{"formula": "α-Al2O3", "sg": "R-3c", "case": "complex formed by interstitial H and a substitutional Zr impurity at the Al site", "xc": "HSE06 hybrid DFT", "metastable transition level above valence band (+2/+1) [eV]": 5.41, "metastable transition level below conduction band (+2/+1) [eV]": 2.70, "metastable transition level above valence band (+1/0) [eV]": 3.11, "metastable transition level below conduction band (+1/0) [eV]": 5.00}